When Nb₅MoC₃N₃ (P3m1, trigonal) is calculated with DFT (r2SCAN), the average DOS within approximately ±0.4 eV of the Fermi level is 0.382 states/eV per atom.

When IrMn (P4/mmm, tetragonal) ([110]–[001] shear strain: +1.2%) is calculated with BEEF-vdW, the average DOS within approximately ±0.4 eV of the Fermi level is 1.097 states/eV per atom, the largest local magnetic moment (spin contribution) is 2.580 μB, the energy relative to the unstrained structure is 1.117 meV/atom and the shear stress τ is 2.201 GPa.

We ran PET-OMat-S (machine-learned potential) on Sc₄MoIr₃ (I4/mmm, tetragonal) and found that its lowest ω_opt(Γ) (< 0 if imaginary) is 99.22 1/cm.

When ordered CdGe₀.₅Si₀.₅As₂ (P1, triclinic) is calculated with DFT (r2SCAN), the mass density is 5.173 g/cc, the average nearest-neighbor distance is 2.425 Å, the cell parameter a is 7.148 Å, the cell parameter along the b axis is 7.176 Å, the c is 8.315 Å and the average of the 4 shortest interatomic distances from the Cd site is 2.614 Å.

When Zr₅Se₃S (Cm, monoclinic) is calculated with DFT (r2SCAN), the formation energy is -1.33 eV atom⁻¹.

When LiCuAlGaSe₄ (C2, monoclinic) is calculated with r²SCANh, the calculated electronic band gap is 1.91 eV.

We ran hybrid DFT (HSE06) on Ti₄CdAg (Pmmn, orthorhombic) (remark: without LO-TO splitting) and found that its highest-frequency Γ mode without LO–TO splitting is 305 1/cm.

We ran PET-OMAD-S (machine-learned potential) on Ba2PtCu (P21/m) (remark: without LO-TO splitting) and found that its highest-frequency Γ mode without LO–TO splitting is 149 1/cm.